RbGdSeS (P2/m, #10) | GGA-PBEsol | average nearest-neighbor distance around Rb (CN = 6) 3.355 Å